Computed values

1. amorphous InGaZnO4 (cooled at 270 K/ps), O atom (neighbours Zn at 1.89 Å (which has 4 O), Zn at 1.95 Å (5 O), In at 2.02 Å (5 O); 3.09 Å from the defect) at an O vacancy (charge +2; the missing O was bonded to 1 In, 1 Ga and 2 Zn; nearest metals In at 2.4 Å, Zn at 2.4 Å, Ga at 2.6 Å, Zn at 3.0 Å and Zn at 3.2 Å), 1 eV broadening, energy scale calibrated to ZnO's measured peak: r2SCAN with half a core hole (remark: such values missed their lab check; a learned potential made the glass) E_onset (O K-edge, σ = 0.25 Mb) 530.97 eV, O K-edge absorption centroid position in the 528–548 eV window 538.67 eV, location of the 1st of 3 maxima in the O K-edge absorption cross-section 533.8 eV, absorption peak position E_peak at the O K edge (peak 2 of 3) 536.3 eV, O K-edge photoabsorption peak location (no. 3 of 3) 541.8 eV